solid-state SnBr₄, molecular crystal, space group P21/c, 4 formula units per primitive cell | r2SCAN+rVV10//rev-vdW-DF2 (remark: the same calculation in rev-vdW-DF2 missed its lab check on differences between like compounds; melting and decomposition are ignored) | log10 of the vapor pressure in Pa (-25 °C): 0.7 | log10 of the vapor pressure in Pa (25 °C): 2.8 | log10 of the vapor pressure in Pa (75 °C): 4.3 | sublimation temperature at a vapor pressure of 1 Torr: 280 K
solid-state HgI₂, molecular crystal, space group Cmc21, 2 formula units per primitive cell | r2SCAN+rVV10//rev-vdW-DF2 (remark: the same calculation in rev-vdW-DF2 missed its lab check on differences between like compounds; melting and decomposition are ignored) | log10 of the vapor pressure in Pa (25 °C): -2.4 | log10 of the vapor pressure in Pa (100 °C): 0.6 | log10 of the vapor pressure in Pa (150 °C): 2.0 | log10 of the vapor pressure in Pa (200 °C): 3.1 | sublimation temperature at a vapor pressure of 1 Torr: 426 K